RPBE on rescaled rev-vdW-DF2 geometries predicts that out-diffusion of O at the hexagonal MoSi₂(10-11) surface terminated by Si (1.4 O/nm², subsurface (≤ 2.15 Å deep) → surface, most stable site of each) (remark: not checked against measurements; a host atom moved far off its site; the saddle leads to a state with a displaced host atom; not the effective barrier, as the route passes a lower minimum that would trap the atom) has a saddle-point energy relative to the initial site, ZPE not included of 0.07 eV.

BEEF-vdW on rescaled rev-vdW-DF2 geometries gives inward diffusion of N at the stepped Rh(211) surface (the most weakly bound atom of an adsorbed layer of 5.6 N atoms/nm² (4 per cell), with the others left on the surface, from its most stable site up to 2.15 Å deep to that 2.15 to 4.3 Å deep) (remark: not checked against measurements; not the effective barrier, as the route passes a lower minimum that would trap the atom) a saddle-point energy relative to the initial site, ZPE not included of 1.89 eV.